Calculated properties

RPBE//rev-vdW-DF2 gives SiI₂OCH₃(ads) → SiIOCH₃(ads) + I(ads) on clean Si-terminated ZrSi₂(021), axes c < a < b (remark: not checked against measurements) a reaction energy at infinite separation of the adsorbed species of -0.73 eV. rev-vdW-DF2 predicts that the elementary step CH₂CHCH₂* + O* → CH₂CHCH* + OH* on Pt(111) (remark: this method missed its lab check) has an Ea relative to separately adsorbed reactants of 1.51 eV. rev-vdW-DF2//r2SCAN+rVV10 gives CF₂ on clean monoclinic WO₃(001) (non-dissociative adsorption, θ = 0.92 nm⁻²) (remark: not checked against measurements; a self-trapped state could be lower; the gap nearly closes, so it's sensitive to the cell and method) an adsorption energy E_ads (negative = exothermic) of -2.28 eV. r2SCAN predicts that C on O's site next to N on O's site in HfO2 (Pca21) (charge +1, at a 4-fold site of O, C1 symmetry, local vibrational mode: the only one, mainly a stretch of N-C) (remark: its lab check passed, but had no case like this) has a ν_harm of 1344 cm-1, a harmonic wavenumber after ¹⁴N → ¹⁵N isotopic substitution at the defect N atom of 1324 cm-1 and a vibrational frequency in the harmonic approximation with the defect's C labelled as ¹³C rather than ¹²C of 1316 cm-1. PBEsol on r2SCAN+rVV10 geometries predicts that a (001)-oriented SrTiO₃/SrZrO₃ perovskite superlattice (2:2 layering, zero stress, Pmc21, pc axes labelled a ≤ b) (remark: this method missed its lab check) has an ε∞,aa of 5.04, a high-frequency dielectric constant along b of 5.04 and a high-frequency dielectric constant along c of 5.21. RPBE//rev-vdW-DF2 gives CHOH adsorbed on Ir(211) precovered with 1.6 (MeCp) per nm² (1.82 nm² cell) (remark: the same calculation in rev-vdW-DF2 missed its lab check on clean surfaces; the clean surface's cell may differ in width) a ΔE_ads relative to the clean surface (positive = weaker adsorption) of 0.04 eV. r2SCAN ΔSCF gives the Zr_Sc–Zr_Sc complex in cubic scandium sesquioxide (Ia3̄, #206) (charge 0, on the Sc site with 6 O at 2.08 to 2.16 Å, atom: O with 2 Sc at 2.05 to 2.16 Å and 2 Zr at 2.09 to 2.11 Å, 2.1 Å from the defect) (remark: such values missed their lab check) a change in oxygen 1s binding energy from its perfect-crystal value of 0.42 eV, an initial-state component of the oxygen 1s XPS chemical shift, referenced to the defect-free host of 0.47 eV and a final-state contribution to the O 1s core-level shift relative to the perfect crystal of -0.05 eV. DD-r2SCAN predicts that Os_Al in AlN (aluminium nitride) (μ_tot(q = +1) = 0 μB, μ_tot(q = 0) = 1 μB) (remark: such barriers missed their lab check, and real ones can be far lower) has an electron capture barrier from Marcus theory (initial charge state +1) of 1.50 eV and a Marcus barrier for hole capture in charge state 0 of 2.40 eV. r2SCAN+rVV10 predicts that a C atom (bonded to 2 O and C, and to Co of the surface) of intact adsorbed CF3COOH on bare Co(0001) (coverage 1.19 per nm²) has a length of the shortest carbon–oxygen bond of 1.38 Å, a maximum C–O bond length of 1.43 Å, a length of the C–C bond of 1.52 Å, a C(adsorbate)-Co(surface) bond distance of 1.92 Å and a height relative to the topmost heavy atom of the surface before adsorption of 1.9 Å. rev-vdW-DF2 predicts that SiH₂I₂ adsorbed on Si-terminated MnP-structured RhSi(011) (b < a < c) precovered with 8.8 Cl nm⁻² (slab cell with a surface area of 1.58 nm²) has a Bader charge on the adsorbate (net) of 0.60 e, a ΔΦ_ads of -0.48 eV and a highest harmonic wavenumber of the adsorbate of 1654 cm-1. r2SCAN gives Y,H-codoped monoclinic ZrO₂ (P21/c) with Y on 6.25% of cation sites and H on 3.12% of anion sites (0 GPa, Zr₃₀Y₂O₆₂H₂ quasirandom supercell, single configuration) (remark: not checked against measurements) an energy above the polar orthorhombic phase (Pca2_1) of -43.7 meV per formula unit. LAK on r2SCAN geometries predicts that a Ga atom (bonded to 4 O at 1.80 to 1.91 Å) (the higher in coupling of 2 such) in a-In–Ga–Zn–O with cation ratio In:Ga:Zn = 2:3:1 (quenched, defect-free, sample ID 4) (remark: such values missed their lab check; a learned potential made the glass) has a quadrupole interaction constant C_Q of the ⁷¹Ga nucleus of -11.7 MHz. HSE06 on r2SCAN+rVV10 geometries predicts that wurtzite AlN co-doped with Mg (8.33% of cation sites) and Si (8.33% of cation sites) ((0001) film, equibiaxial strain +3%, one SQS realization (Al₄₀Mg₄Si₄N₄₈), lowest unconstrained path found for polarization switching in 48 f.u.) (remark: not checked against measurements) has an energy barrier for polarization reversal of 70.4 meV per formula unit. LAK on r2SCAN geometries gives an O atom (bonded to 2 Ga and 1 Zn at 1.82 to 1.95 Å) in amorphous Ga-Zn oxide (Ga:Zn = 2:1) (defect-free, quenched sample 6) (remark: such values missed their lab check; a learned potential made the glass) a ¹⁷O quadrupole coupling constant (C_Q) of 4.52 MHz. rev-vdW-DF2 gives a HfSSe (S-Hf-Se from the bottom) on ZrS₂ bilayer midway between AbC AcB and AbC BaC stacking (site letters run upward, cations lowercase and anions uppercase, layers constrained to equal in-plane lattice constants) (remark: not checked against measurements) a potential step (top vacuum minus bottom vacuum) of 16.0 mV. rev-vdW-DF2 predicts that Si3H8 adsorbed on Si-terminated tetragonal WSi2(112) precovered with 14.5 Si per nm² (1.24 nm² cell) (remark: the surface itself rearranges; the layer rearranges into a lower form than its reference; an adsorbed state may be short-lived; the search may have missed a lower arrangement of the layer) has a Bader charge on the adsorbate (net) of -0.05 e, a ΔΦ_ads of -0.02 eV and a highest harmonic wavenumber of the adsorbate of 2153 cm-1.